Computed values

low-density a-InGaZnO₄ (ρ = 4.75 g/cm³), O atom (bonded to 2 In and 1 Ga; 3.08 Å from the defect) at an O vacancy holding one H (charge -1; as H on metal; the missing O was bonded to 2 In and 1 Ga; nearest metals Ga at 1.8 Å, In at 2.2 Å, Zn at 2.7 Å, Ga at 3.0 Å and In at 3.2 Å) by HSE06 on r2SCAN geometries (remark: such values missed their lab check; a learned potential made the glass; it may ionize in a larger cell; metals trap two of the electrons, and in HSE06 such forms are almost never as stable as charge +1) → quadrupole coupling C_Q of ¹⁷O 5.50 MHz
amorphous mixed oxide of indium, gallium and zinc in the atomic proportions 2:2:1, O atom (bonded to 1 In and 2 Ga; 3.66 Å from the defect) at interstitial H (charge -1; as a hydroxyl; nearest metals Ga at 2.4 Å, Zn at 2.6 Å, Zn at 2.6 Å, In at 2.8 Å and Ga at 2.9 Å) by r2SCAN meta-GGA (remark: such values missed their lab check; a learned potential made the glass; it may ionize in a larger cell; metals trap two of the electrons, and in HSE06 such forms are almost never as stable as charge +1) → quadrupole coupling C_Q of ¹⁷O 3.69 MHz, field-gradient asymmetry η 0.82